When Ta substituting for Zr in ZrCuSi2 (space group P4/nmm) (12.5% Ta) is calculated with r2SCAN, the DOS within ~0.4 eV of EF is 0.288 states/eV per atom.

When an In atom occupying a Zn lattice site (In(Zn)) in AlO4ScZn (space group R3m) (-3% biaxial strain in the (0001) plane (indexed on the ordered cell), 1 in 4) is calculated with r2SCAN, the substitution energy E_sub is 2.29 eV.